a substrate-free HfO2 film 6 cation layers thick, cut parallel to the (100) plane of the monoclinic P21/c crystal (HCl coverage of 2 per 27 Å² on each side) was studied in r²SCAN+rVV10 (remark: not checked against measurements), where its mean cation Bader charge in cation layer 1 (counted from the surface, mean of both faces) equals 2.62 e, its mean cation Bader charge in cation layer 2 (counted from the surface, mean of both faces) equals 2.66 e and its mean cation Bader charge in cation layer 3 (counted from the surface, mean of both faces) equals 2.65 e.
Within r²SCAN+rVV10, a free-standing (100) film of 6 cation layers cut from polar orthorhombic (Pca21) ZrO2 (polar axis c, with 1 × (O added as a peroxide) on each face per 26 Å² cell) (remark: not checked against measurements; it may have no barrier to the lower form; only metastable) is found to have a mean cation Bader charge in cation layer 1 (counted from the surface, mean of both faces) of 2.62 e, a mean cation Bader charge in cation layer 2 (counted from the surface, mean of both faces) of 2.68 e and a mean cation Bader charge in cation layer 3 (counted from the surface, mean of both faces) of 2.68 e.
a vacuum-separated Hf0.5Zr0.5O2 (011) slab containing 3 cation planes and constructed from the antipolar orthorhombic structure (space group Pbca) (Miller indices referred to a 10.0 × 5.2 × 5.1 Å cell, alternating Hf and Zr planes, clean surface) was studied in r²SCAN+rVV10 (remark: not checked against measurements; the film left that phase as it relaxed, and what it became depends on the search), where its mean cation Bader charge in cation layer 1 (counted from the face with the higher vacuum level) equals 2.61 e, its mean cation Bader charge in cation layer 2 (counted from the face with the higher vacuum level) equals 2.57 e and its mean cation Bader charge in cation layer 3 (counted from the face with the higher vacuum level) equals 2.61 e.
a free-standing (100) film of 2 cation layers cut from body-centred tetragonal (P42/mnm) AlN (indexed on a 5.3 × 5.3 × 3.1 Å cell, bare) was studied in r²SCAN+rVV10 (remark: not checked against measurements; the film left that phase as it relaxed, and what it became depends on the search), where its mean cation Bader charge in cation layer 1 (counted from the surface, mean of both faces) equals 2.41 e.
Within r²SCAN+rVV10, a free-standing (001) film of 6 cation layers cut from rutile (P42/mnm) GeO2 (bare) (remark: not checked against measurements) is found to have a mean cation Bader charge in cation layer 1 (counted from the surface, mean of both faces) of 2.39 e, a mean cation Bader charge in cation layer 2 (counted from the surface, mean of both faces) of 2.53 e and a mean cation Bader charge in cation layer 3 (counted from the surface, mean of both faces) of 2.57 e.
Within r²SCAN+rVV10, a self-standing TiO2(001) film of 6 cationic layers derived from the bulk brookite structure (top and bottom surfaces each with 3 H2O added per 50 Å², Miller indices of the 9.2 × 5.4 × 5.1 Å cell) (remark: not checked against measurements) is found to have a mean cation Bader charge in cation layer 1 (counted from the surface, mean of both faces) of 2.33 e, a mean cation Bader charge in cation layer 2 (counted from the surface, mean of both faces) of 2.35 e and a mean cation Bader charge in cation layer 3 (counted from the surface, mean of both faces) of 2.35 e.
a free-standing α-Al2O3(10-10) thin film (corundum, R-3c, 12 cation layers) (top and bottom surfaces each with 9 H2O added per 62 Å², Miller indices of the 4.8 × 4.8 × 13.0 Å cell) was studied in r²SCAN+rVV10 (remark: not checked against measurements), where its mean cation Bader charge in cation layer 1 (counted from the surface, mean of both faces) equals 2.52 e, its mean cation Bader charge in cation layer 2 (counted from the surface, mean of both faces) equals 2.52 e, its mean cation Bader charge in cation layer 3 (counted from the surface, mean of both faces) equals 2.52 e, its mean cation Bader charge in cation layer 4 (counted from the surface, mean of both faces) equals 2.52 e, its mean cation Bader charge in cation layer 5 (counted from the surface, mean of both faces) equals 2.52 e and its mean cation Bader charge in cation layer 6 (counted from the surface, mean of both faces) equals 2.52 e.